{"formula": "gas-phase reaction SiCl3N(C(CH3)(NCH(CH3)2))(CH(CH3)2) → CH3CH(CH3)NC(CH3)NC(CH3)CH3 + SiHCl3", "xc": "CCSD(T)//PBE0-D3(BJ)", "remark": "the same calculation in ωB97M-V missed its lab check on main-group barriers", "ΔH‡ at 298 K for one step [kJ mol⁻¹]": 229.2}
{"formula": "SiCl(CH3)3 + Zn(C2H5)2 → Si(CH2CH3)(CH3)3 + Zn(C2H5)Cl (gas-phase ligand exchange)", "xc": "PW6B95-D3(BJ)//ωB97X-D3(BJ)", "remark": "not checked against measurements", "enthalpy of the singlet transition state relative to the separated reactants at 298 K [kJ mol⁻¹]": 118.9}
{"formula": "the gas-phase reaction Ru(cyclo[CHCHCHCHN])(EtCp) + C6H5OH → Ru(OC6H5)(EtCp) + cyclo[CHCHCHCHNH]", "case": "second reactant: a molecular model of a phenolic hydroxyl; surface modeled: an oxidised carbon mask, or a resist", "xc": "r²SCAN-D4//ωB97X-D3(BJ)", "remark": "not checked against measurements; the saddle lies below the separated products", "enthalpy of the singlet transition state relative to the separated reactants at 298 K [kJ mol⁻¹]": 69.3}
{"formula": "gas-phase reaction Al(N(CH3)2)Cl2 → AlHCl2 + CH3NCH2", "xc": "ωB97M-V//PBE0-D3(BJ)", "remark": "this method missed its lab check on main-group barriers; the saddle lies below the separated products", "ΔH‡ at 298 K for one step [kJ mol⁻¹]": 164.9}
{"formula": "In(CH3)3 + OH → In(CH2)(CH3)2 + H2O (abstraction, gas phase)", "xc": "PW6B95-D3(BJ)//ωB97X-D3(BJ)", "remark": "the same calculation in ωB97M-V missed its lab check on activation energies", "activation enthalpy at 298 K relative to the separated reactants on the doublet surface [kJ mol⁻¹]": -53.3}
{"formula": "gas-phase reaction Ru(EtCp)(dmpd) + C6H5OH → Ru(OC6H5)(dmpd) + EtCpH", "case": "second reactant: a molecular model of a phenolic hydroxyl; surface modeled: an oxidised carbon mask, or a resist; EtCpH: 1-ethylcyclopentadiene, dmpd: 2,4-dimethylpentadienyl", "xc": "ωB97M-V//ωB97X-D3(BJ)", "remark": "not checked against measurements; the saddle lies below the separated products", "enthalpy of the singlet transition state relative to the separated reactants at 298 K [kJ mol⁻¹]": 151.0}
{"formula": "the gas-phase reaction Mo(iPr-amd)3 + H2 → MoH(iPr-amd)2 + HiPr-amd", "case": "iPr-amd: N,N'-diisopropylacetamidinato", "xc": "ωB97M-V//PBE0-D3(BJ)", "remark": "not checked against measurements; the saddle lies below the separated products; oxidative addition wasn't searched", "one-step activation enthalpy at 298 K relative to the separated reactants [kJ mol⁻¹]": 102.4, "G_TS − ΣG(separated reactants) at 298 K and 1 bar, one step [kJ mol⁻¹]": 141, "G_TS − ΣG(separated reactants) at 500 K and 1 bar, one step [kJ mol⁻¹]": 167, "G_TS − ΣG(separated reactants) at 700 K and 1 bar, one step [kJ mol⁻¹]": 192}
{"formula": "gas-phase reaction AlH2(NEt2) → AlH3 + EtN=CHMe", "xc": "ωB97M(2)//PBE0-D3(BJ)", "remark": "not checked against measurements; the saddle lies below the separated products", "enthalpy of activation, ΔH‡, at T = 298 K for one step [kJ mol⁻¹]": 142.1}
{"formula": "the gas-phase reaction Mo(NEtMe)5 → MoH(NEtMe)4 + MeN=CHMe", "xc": "r²SCAN-D4//PBE0-D3(BJ)", "remark": "not checked against measurements", "enthalpy of activation, ΔH‡, at T = 298 K for one step [kJ mol⁻¹]": 109.1}
{"formula": "MoCl4 + SiH(CH3)3 → MoHCl3 + SiCl(CH3)3 (gas-phase ligand exchange)", "xc": "ωB97M-V//ωB97X-D3(BJ)", "remark": "not checked against measurements", "298 K activation enthalpy for the triplet channel measured from the separated-reactant asymptote [kJ mol⁻¹]": 62.7}
{"formula": "the gas-phase silylation SiH2Cl2 + Si2Cl6 → SiHCl2SiCl3 + SiHCl3", "xc": "ωB97M-V//ωB97X-D3(BJ)", "remark": "not checked against measurements", "enthalpy of the singlet transition state relative to the separated reactants at 298 K [kJ mol⁻¹]": 269.9}
{"formula": "gas-phase reaction Sb(iBu)3 → SbH(iBu)2 + Me2C=CH2", "xc": "r²SCAN-D4//PBE0-D3(BJ)", "remark": "not checked against measurements", "enthalpy of activation, ΔH‡, at T = 298 K for one step [kJ mol⁻¹]": 226.2}
{"formula": "WO2Cl2 + CH3 → WO2Cl + CH3Cl (abstraction, gas phase)", "xc": "CCSD(T)//ωB97X-D3(BJ)", "remark": "the same calculation in ωB97M-V missed its lab check on activation energies; the saddle lies below the separated products; strong spin-orbit coupling is left out; its basis overbinds saddles with such heavy atoms, so the barrier is probably too low", "activation enthalpy at 298 K relative to the separated reactants on the doublet surface [kJ mol⁻¹]": 68.6}
{"formula": "silyl-transfer reaction HfF4 + Si2H6 → Hf(SiH3)F3 + SiH3F in the gas phase", "xc": "PW6B95-D3(BJ)//ωB97X-D3(BJ)", "remark": "not checked against measurements", "enthalpy of the singlet transition state relative to the separated reactants at 298 K [kJ mol⁻¹]": 124.3}
{"formula": "gas-phase reaction CH3CH2CH2N(CH3)CH3 → HN(CH3)2 + CH3CHCH2", "xc": "r²SCAN+rVV10//PBE0-D3(BJ)", "remark": "the same calculation in ωB97M-V missed its lab check on main-group barriers", "ΔH‡ at 298 K for one step [kJ mol⁻¹]": 270.3}
{"formula": "gas-phase reaction IrBr3 + NH3 → IrBr2(NH2) + HBr", "xc": "ωB97M-V//PBE0-D3(BJ)", "remark": "not checked against measurements; a ground state's spin is unsure; the products need a change of spin; the barrier from the reactants' complex may be much higher", "one-step activation enthalpy at 298 K relative to the separated reactants [kJ mol⁻¹]": 21.2, "G_TS − ΣG(separated reactants) at 298 K and 1 bar, one step [kJ mol⁻¹]": 64, "G_TS − ΣG(separated reactants) at 500 K and 1 bar, one step [kJ mol⁻¹]": 94, "G_TS − ΣG(separated reactants) at 700 K and 1 bar, one step [kJ mol⁻¹]": 122}
{"formula": "gas-phase reaction Al(NHtBu)3 → Al(NH2)(NHtBu)2 + Me2C=CH2", "xc": "PBE0-D3(BJ)", "remark": "not checked against measurements", "enthalpy of activation, ΔH‡, at T = 298 K for one step [kJ mol⁻¹]": 266.1, "single-step entropy of activation, ΔS‡, at 298 K and 1 bar [J/(mol K)]": 6}
{"formula": "gas-phase reaction Hf(NMe2)3(NEtMe) → HfH(NMe2)3 + MeN=CHMe", "xc": "ωB97M-V//PBE0-D3(BJ)", "remark": "not checked against measurements; the saddle lies below the separated products", "enthalpy of activation, ΔH‡, at T = 298 K for one step [kJ mol⁻¹]": 157.2, "ΔG‡ (298 K, 1 bar), one step [kJ mol⁻¹]": 160, "ΔG‡ (500 K, 1 bar), one step [kJ mol⁻¹]": 161, "ΔG‡ (700 K, 1 bar), one step [kJ mol⁻¹]": 162}
{"formula": "Sn(CH3)4 + AlH3 → SnH(CH3)3 + AlH2(CH3) (gas-phase ligand exchange)", "xc": "r²SCAN-D4//ωB97X-D3(BJ)", "remark": "not checked against measurements", "enthalpy of the singlet transition state relative to the separated reactants at 298 K [kJ mol⁻¹]": 2.8}
{"formula": "gas-phase reaction S(OiPr)2 → SH(OiPr) + Me2CO", "xc": "PBE0-D3(BJ)", "remark": "not checked against measurements", "enthalpy of activation, ΔH‡, at T = 298 K for one step [kJ mol⁻¹]": 201.2, "single-step entropy of activation, ΔS‡, at 298 K and 1 bar [J/(mol K)]": 4}
{"formula": "gas-phase reaction Ta((CH3)3CN)(N(CH3)2)3 → Ta((CH3)3CN)(CH3NCH2)(N(CH3)2) + HN(CH3)2", "xc": "r²SCAN-D4//PBE0-D3(BJ)", "remark": "the same calculation in ωB97M-V missed its lab check on main-group barriers; the saddle lies below the separated products", "ΔH‡ at 298 K for one step [kJ mol⁻¹]": 149.4}
{"formula": "gas-phase reaction SnCl3(NHMe) → SnHCl3 + HN=CH2", "xc": "PBE0-D3(BJ)", "remark": "not checked against measurements", "enthalpy of activation, ΔH‡, at T = 298 K for one step [kJ mol⁻¹]": 248.0, "single-step entropy of activation, ΔS‡, at 298 K and 1 bar [J/(mol K)]": -15}
{"formula": "gas-phase reaction Mo(OtBu)6 + H2O → Mo(OH)(OtBu)5 + tBuOH", "xc": "PBE0-D3(BJ)", "remark": "not checked against measurements; the barrier from the reactants' complex may be much higher", "one-step activation enthalpy at 298 K relative to the separated reactants [kJ mol⁻¹]": 167.5, "ΔS_act at 298 K, 1 bar (one step, reactants at infinite separation) [J/(mol K)]": -190}
{"formula": "gas-phase reaction Al(CH3)3 + Si(OH)2(OSiH3)2 → Al(OSi(OH)(OSiH3)2)(CH3)2 + CH4", "case": "second reactant: a molecular model of a geminal silanol; surface modeled: silica", "xc": "PBE0-D3(BJ)//ωB97X-D3(BJ)", "remark": "not checked against measurements", "enthalpy of the singlet transition state relative to the separated reactants at 298 K [kJ mol⁻¹]": -38.3}